[r2SCAN+rVV10] La3Cu3As4 (lanthanum copper arsenide) [I-43d, No. 220]: magnetization M = 0.00 μ_B/atom
[PBE] TmZrPd4Sn2 intermetallic [P4/mmm, No. 123] (remark: 4f moments left out): magnetization M = 0.00 μ_B/atom
[r2SCAN+rVV10] BaSrLaI7 (barium strontium lanthanum iodide) [C2/m, No. 12]: magnetization M = 0.00 μ_B/atom
[r2SCAN+rVV10] LaCoSi (lanthanum cobalt silicide) [P4/nmm, No. 129] (remark: the magnetic order is undecided): magnetization M = 0.00 μ_B/atom
[r2SCAN+rVV10] PdSe4 [P-1]: magnetization M = 0.00 μ_B/atom
[r2SCAN] K4RhO4 (potassium rhodium oxide) [I4/m, No. 87]: magnetization M = 0.00 μ_B/atom
[HSE06] Mn2(BF4)F3 [C2, No. 5]: magnetization M = 0.00 μ_B/atom
[r2SCAN] Ba2FeTcO6 (barium iron technetium oxide) [P63mc, No. 186]: magnetization M = 0.30 μ_B/atom